Q: What does harmonic transition-state theory on rev-vdW-DF2 give for the reaction CCHCHCHCCHCH₂CO* + O* → CCHCHCHCCCH₂CO* + OH* on the Rh(211) surface (remark: this method missed its lab check on barriers)?
A: The base-10 logarithm of the per-site forward rate constant in s⁻¹ at 200 °C and unit coverages is -1.3, the base-10 logarithm of the per-site forward rate constant in s⁻¹ at 300 °C and unit coverages is 1.4, the base-10 logarithm of the per-site forward rate constant in s⁻¹ at 400 °C and unit coverages is 3.3 and the log10 of the reverse rate constant in s⁻¹ at 300 °C, per site at unit coverages is -1.1.

Q: What does transition-state theory on rev-vdW-DF2//r2SCAN+rVV10 give for the etch step (*Si)2(*SiCl)SiCl + HCl(g) → (*Si)2SiCl2 + *SiHCl (HCl breaking the Si-Si dimer bond; doped with P; P in place of a subsurface Si, two bonds from the site) on Si(100)-(2×1), with one Cl on each dimer atom (1.18 nm² cell) (remark: r2SCAN+rVV10 missed its lab check on barriers; a state is metallic, and so sensitive to the k-mesh; for very heavy doping, and the dopant's effect is uncertain by about 0.1 eV)?
A: The log10 of the reaction rate per free site in s⁻¹ from the gas phase at 1 Torr and 25 °C is -19.7, the log10 of the reaction rate per free site in s⁻¹ from the gas phase at 1 Torr and 250 °C is -10.0, the log10 of the reaction rate per free site in s⁻¹ from the gas phase at 1 Torr and 600 °C is -4.7 and the base-10 logarithm of the first-order rate constant in s⁻¹ for reaction of the adsorbed reactant at 25 °C is -13.7.

Q: What does ωB97M-V/SMD//B3LYP-D4 give for the second intermediate in the aqueous cleavage of the Si-F bond of Si(OH)3-F by water (helped by NH3) (3 further explicit waters, etchant at 1 mol/L, associative path; at this point: adduct)?
A: The Wiberg bond index of the Si–F bond to the leaving group is 0.47, the charge of the central Si in Knizia's intrinsic atomic orbital scheme is 1.91 e and the leaving-fluorine IAO charge is -0.67 e.

Q: What does DFT-PBEsol give for N atom adsorption on the (0001) surface of Ru (elemental ruthenium) (space group P6₃/mmc) (unreconstructed vicinal (011̄9) surface with alternating A and B steps, mean terrace width 10.5 Å, N at the close-packed B step (triangular microfacet), bound to 2 step-edge Ru, one N per 8.1 Å of step length)?
A: The vertical distance above the unrelaxed step edge is 0.96 Å, the lateral offset from the unrelaxed step edge toward the lower terrace is 0.48 Å and the shortest N-Ru interatomic distance is 1.82 Å.

Task: estimate the r2SCAN+rVV10 result for N2O adsorbed on bare monoclinic ZrO2(-111) (coverage 0.75 per nm², intact).
Answer: min. d(O–Zr), adsorbate O to surface Zr 2.54 Å, largest Δr(N–O) upon adsorption 0.011 Å and largest change in N-N bond length on adsorption -0.008 Å

Task: estimate the DFT-r2SCAN result for interstitial H in amorphous In-Ga-Zn oxide (In:Ga:Zn = 2:1:2) (161-atom sample no. 5, Fermi level at the conduction band minimum, against ½H2) (remark: a learned potential made the glass; the activation energy is too high, to judge by measurements).
Answer: sum of the lowest formation energy and the long-range migration barrier, charge +1 -0.08 eV

Q: What does r2SCAN+rVV10 give for Al(NMe2)3 adsorbed on bare Co(0001) (molecular adsorption, coverage 0.68 nm⁻²)?
A: The min. d(Al–Co), adsorbate Al to surface Co is 2.58 Å, the min. d(N–Co), adsorbate N to surface Co is 2.10 Å, the largest Δr(Al–N) upon adsorption is 0.130 Å and the largest Δr(C–N) upon adsorption is 0.025 Å.

Task: estimate the HSE06 on r2SCAN geometries result for an O atom (bonded to 2 In and 2 Zn at 2.13 to 2.25 Å) in non-crystalline In–Ga–Zn oxide with [In]:[Ga]:[Zn] = 2:1:3 (quenched structure 2, no defects) (remark: such values missed their lab check; a learned potential made the glass).
Answer: NQCC C_Q for ¹⁷O 3.25 MHz

Q: What does ωB97X-D3(BJ) give for the gas-phase reaction SiCl3(CH2CH2CH3) + Si(O)(OSiH3)3 → SiCl3(CH2CHCH3) + Si(OH)(OSiH3)3 (second reactant: a molecular model of a non-bridging oxygen, which is an Si-O radical; surface modeled: silica)?
A: The molar activation entropy from infinitely separated reactants along the doublet reaction path at 1 bar and 298 K is -220.4 J/(mol K) and the ZPE(TS) − ΣZPE(isolated reactants) for the doublet path is -2.5 kJ/mol.

Q: What does r2SCAN+rVV10 on rev-vdW-DF2 geometries give for an ordered monolayer of the phosphonic acid C10H6F17O3P (R-PO(OH)2 → RPO3H* + ½ H2, R = 1H,1H,2H,2H-perfluorodecyl) on clean Cu(111) (3.64 molecules/nm², 2 per cell) (remark: this kind of calculation missed its lab check; such changes were mostly too negative)?
A: The Φ_coated − Φ_uncoated is 0.45 eV.

Q: What does DFT-r2SCAN give for W (wolfram) (space group Im3̄m) (under [110] uniaxial compressive stress)?
A: The lowest elastic wave modulus when strained 10% in compression is 41.5 GPa.

Q: What does scalar-relativistic r2SCAN give for the Rb–La pair (neutral atoms, isolated) (lowest-energy electronic state found)?
A: The gap from the lowest to the next electron configuration found with the atoms 1.8 Å apart is 0.05 eV, the gap from the lowest to the next electron configuration found with the atoms 2 Å apart is 0.04 eV, the gap from the lowest to the next electron configuration found with the atoms 2.2 Å apart is 0.12 eV, the gap from the lowest to the next electron configuration found with the atoms 2.4 Å apart is 0.07 eV, the gap from the lowest to the next electron configuration found with the atoms 2.6 Å apart is 0.05 eV and the gap from the lowest to the next electron configuration found with the atoms 2.8 Å apart is 0.07 eV.

Task: estimate the DFT-r2SCAN result for an In atom (bonded to 5 O; to 6 O without the defect; 2.56 Å from the defect) at an O vacancy holding two H (charge +2; as one H on metal and a hydroxyl; the missing O was bonded to 3 In and 1 Zn; nearest metals In at 2.0 Å, In at 2.5 Å, In at 2.6 Å, Zn at 2.6 Å and In at 3.6 Å) in non-crystalline In–Ga–Zn oxide with [In]:[Ga]:[Zn] = 5:1:3 (remark: such values missed their lab check, which had only other elements; a learned potential made the glass).
Answer: ¹¹⁵In nuclear quadrupole coupling constant (C_Q) -96 MHz and EFG asymmetry parameter η 0.46

Q: What does transition-state theory on optB88-vdW//r2SCAN+rVV10 give for the reaction [C4H11N]* + HfCl4 → [C4H11N]·HfCl4 at a full inhibitor layer of butylamine (bound by BuNH2 → C4H11N*; 1.7 per nm²), less one molecule per cell, on amorphous Si₃N₄ with 4.3 NH₂ and 4.3 NH per 100 Å² of surface (A = 1.16 nm², P = 10 Pa) (remark: not checked against measurements; its edge-sharing tetrahedra may be unusually reactive; one patch of a glass that a learned potential made; the reference layer relaxed to a lower form; the slab has a lower form; with estimated vibrations)?
A: The log10 of the surface reaction rate constant relative to the adsorbed state, k in s⁻¹, T = 250 °C is -9.1.

Q: What does DFT-HSE06 give for interstitial H near the interface of Al2O3 on Al0.25Ga0.75N(0001) (5.0 Å into the amorphous Al2O3 from interface 1, the Ga face, (0001), of Al0.25Ga0.75N against Al2O3, bonded to 1 O at charge +1, bonded to 2 Al at charge -1) (remark: one site in one model; a metastable level; the H stays a proton, with its electrons on the stack's own atoms; its depth differs with its charge; this method missed its lab check; includes rebonding)?
A: The mass-weighted distortion ΔQ (0/-1) is 7.9 amu^½ Å.

Task: estimate the DFT-HSE06 result for interstitial O in amorphous In2O3 (at a site where it rests at charge 0 as a peroxide ion, with O bonded to In at 2.20 Å, In at 2.49 Å, In at 2.58 Å, In at 2.65 Å, and O bonded to In at 2.21 Å, In at 2.27 Å, In at 2.31 Å) (remark: a learned potential made the glass; not checked against measurements, and a related check on crystals missed; a single hole may be bound too weakly; one site in one model).
Answer: E_CBM - E(0/-) -0.44 eV, E_CBM - E(-/2-) 0.52 eV, E(0/-) - E_VBM 2.35 eV and E(-/2-) - E_VBM 1.40 eV

Q: What does scalar-relativistic PBE0 give for the F–Kr pair (neutral atoms, isolated) (lowest electronic state found, head-on collision, vs. center-of-mass energy) (remark: not checked against measurements)?
A: The turning-point distance for a collision energy of 1 eV is 1.815 Å, the turning-point distance for a collision energy of 3 eV is 1.611 Å, the turning-point distance for a collision energy of 10 eV is 1.344 Å, the turning-point distance for a collision energy of 30 eV is 1.099 Å, the turning-point distance for a collision energy of 100 eV is 0.861 Å and the turning-point distance for a collision energy of 300 eV is 0.653 Å.

Task: estimate the ωB97X-D3(BJ) result for gaseous MoS3⁺ (doublet, rearranged, cation of: molybdenum trisulfide).
Answer: shortest Mo–S interatomic distance 2.042 Å

Q: What does HISS give for missing O atom near the interface of amorphous Al₂O₃ with amorphous In₃GaZn₂O₈ (2.6 Å into the amorphous In3GaZn2O8 from interface 1, total charge +2, reaction: among the atoms of H in the O vacancy + H on a nearby anion, a step that breaks In-H, Zn-H and O-H and forms In-H and O-H) (remark: one path at one site in one model; a more direct path may be much lower; not checked against measurements)?
A: The ETS − EIS is 1.99 eV and the Ea,rev is 1.85 eV.

Q: What does rev-vdW-DF2 give for the sublimation 1/2 Zr2(C6H15NSi)2(NMe2)4(s) → ZrC10H27N3Si(g) (C6H15NSi has SMILES CC(C)(C)[Si](C)(C)[N-2]) (molecular crystal, space group P21/c, Z = 2 in the primitive cell) (remark: this method missed its lab check on differences between like compounds; this functional's sublimation energies depend on the pseudopotentials)?
A: The static-lattice sublimation energy is 307.9 kJ/mol and the heat of sublimation at 298 K is 303.9 kJ/mol.

Q: What does harmonic transition-state theory on r2SCAN+rVV10//rev-vdW-DF2 give for the formation of Mo(HF)NF₂* from Mo(NH)F₃* on the Mo/N-terminated (001) surface of β-Mo₂N (remark: the same calculation in rev-vdW-DF2 missed its lab check on barriers)?
A: The log10 k_fwd (s⁻¹) at 200 °C is -9.5, the log10 k_fwd (s⁻¹) at 300 °C is -5.5, the log10 k_fwd (s⁻¹) at 400 °C is -2.7 and the log10 of the reverse rate constant in s⁻¹ at 300 °C is 10.2.

Task: estimate the transition-state theory on rev-vdW-DF2//r2SCAN+rVV10 result for the reaction MoO2Cl2 → MoO2Cl* + Cl* at a full inhibitor layer of butanethiol (bound by BuSH + OH* → C4H9S* + H2O; 3.3 per nm²), less one molecule per cell, on amorphous HfO2 with 6.7 OH per nm² (1.19 nm² cell, gas at 10 Pa) (remark: not checked against measurements; from a constrained structure, not a true saddle; one patch of a glass that a learned potential made; with estimated vibrations).
Answer: log10 of the surface reaction rate constant relative to the adsorbed state, k in s⁻¹, T = 400 °C 11.7

Q: What does DFT-r2SCAN give for a missing N atom near the SiO₂-on-Si₃N₄ interface (1.8 Å deep in the a-Si₃N₄ layer measured from interface 1, bonded to 3 Si) (remark: one site in one model; the defect moves or rebonds away from this site; the same calculation in HSE06 missed its lab check)?
A: The thermodynamic charge-state transition energy (+1/-1) measured from the valence band top of amorphous Si₃N₄ is 1.75 eV.

Task: estimate the harmonic transition-state theory on r2SCAN+rVV10//rev-vdW-DF2 result for scission of SiF₃I* into SiF₂I* and F* on the (011) face of PtSi terminated by Si (axes b < a < c) (remark: the same calculation in rev-vdW-DF2 missed its lab check on barriers; further bonds break past the saddle).
Answer: log10 k_fwd (s⁻¹) at 200 °C 3.5, log10 k_fwd (s⁻¹) at 300 °C 5.2, log10 k_fwd (s⁻¹) at 400 °C 6.3, log10 of the reverse rate constant in s⁻¹ at 300 °C, per site at unit coverages -6.8 and log10 of the reaction probability per gas-surface collision at 300 °C -7.9

Task: estimate the TASK on r2SCAN geometries result for GaAs (F-43m) with Cd replacing 3.12% of the Ga atoms (6.9×10²⁰ cm⁻³) (neutral dopants on a regular lattice, r2SCAN cell of the dopant-free crystal, SOC off) (remark: not checked against measurements).
Answer: valence band maximum relative to the Fermi level 0.218 eV and conduction band minimum relative to the Fermi level 1.697 eV

Q: What does HSE06 on r2SCAN+rVV10 geometries give for ZnO (wurtzite), Mg content 16.7% of cation sites ((0001) thin film, -2% epitaxial strain, one Zn₄₀Mg₈O₄₈ SQS supercell, lowest unconstrained path found for ferroelectric switching of 48 f.u.) (remark: not checked against measurements)?
A: The ferroelectric switching barrier is 58.8 meV per formula unit.

Q: What does LAK on r2SCAN geometries give for an In atom (bonded to 6 O; 3.83 Å from the defect) at interstitial H (charge -1; as a hydroxyl; nearest metals Zn at 2.4 Å, Ga at 2.4 Å, Ga at 2.8 Å, Ga at 3.4 Å and Ga at 3.6 Å) in amorphous phase of InGaZnO₄ (270 K/ps quench) (remark: such values missed their lab check, which had only other elements; a learned potential made the glass; metals trap two of the electrons, and in HSE06 such forms are almost never as stable as charge +1; includes a lasting rearrangement of the glass)?
A: The ¹¹⁵In nuclear quadrupole coupling constant (C_Q) is -110 MHz.

Q: What does DFT-HSE06 give for Bi_Se in 2H-tungsten(IV) selenide (space group P6₃/mmc) (remark: not checked against measurements)?
A: The zero-phonon line for electron capture in charge state 0 is 1.26 eV, the Franck–Condon relaxation energy on electron trapping by the 0 charge state is 0.09 eV, the mean energy of the phonons coupled to electron capture by a center of charge 0 is 19 meV, the Huang–Rhys factor (lower bound) for electron capture in the 0 charge state is 5.0, the classical ΔEb for nonradiative electron capture at charge 0 is 3.60 eV and the PL peak position for radiative electron capture by the 0 charge state is 1.16 eV.

Task: estimate the ωB97M-V/C-PCM//B3LYP-D4 result for Si–Ge bond cleavage in SiH(GeH₃)(OH)-GeH₃ (a cluster model of SiGe) by HF in aqueous solution (1 M etchant, 3 more waters treated explicitly, associative channel) (remark: this method missed its lab check; ωB97M-V's barriers for Ge and SiGe are far above those from measured etch rates).
Answer: Δ‡G at 25 °C (greatest increase from the reactants or any preceding local minimum) 79.8 kJ/mol and log10 of the per-bond transition state theory rate in s⁻¹ at 25 °C in 1 M etchant -1.2

Q: What does scalar-relativistic r2SCAN give for the B–Hg pair (neutral atoms, isolated) (lowest-energy electronic state found)?
A: The gap from the lowest to the next electron configuration found with the atoms 0.9 Å apart is 0.93 eV, the gap from the lowest to the next electron configuration found with the atoms 1 Å apart is 0.82 eV, the gap from the lowest to the next electron configuration found with the atoms 1.1 Å apart is 0.70 eV, the gap from the lowest to the next electron configuration found with the atoms 1.2 Å apart is 0.59 eV, the gap from the lowest to the next electron configuration found with the atoms 1.3 Å apart is 0.52 eV and the gap from the lowest to the next electron configuration found with the atoms 1.4 Å apart is 0.49 eV.

Task: estimate the r2SCAN+rVV10//rev-vdW-DF2 result for the reaction ring-C6* → chain-C6* on Ni-terminated δ-Ni2Si(100) (axes b < a < c) (chain-C6: a chain of bare carbon atoms, ring-C6: a ring of bare carbon atoms) (remark: not checked against measurements).
Answer: energy of reaction with all species adsorbed separately -1.62 eV

Task: estimate the PBEsol (partly with r2SCAN force constants) + T-matrix and Boltzmann transport result for Ir_Si in 4H-carborundum (4H phase, 1×10²⁰ cm⁻³ defects on Si h sites, charge state +1, without free-carrier scattering, orientationally averaged) (remark: the same calculation in r2SCAN missed its lab check on dopants that give free carriers; from a small supercell, whose images affect the defect strongly; the force constants are rough).
Answer: phonon thermal conductivity at 300 K with the defect's mass mismatch but unchanged force constants 131 W/m·K